Simulation summary

formula, symmetry, method, formation energy [eV/atom], lab value
BaCu₂Ge₂, #12, r²SCAN, -0.3, -
Cs₂LiFe(CN)₆, #225, r2SCAN+rVV10, -0.2, -
bismuth bromide (BiBr₃), #194, r2SCAN+D4, -0.7, "BiBr3 (P21/c): formation enthalpy -276 kJ/mol, or -0.715 eV/atom (298 K)"
Mn2MoO4, Fd-3m, r2SCAN+U, -1.9, -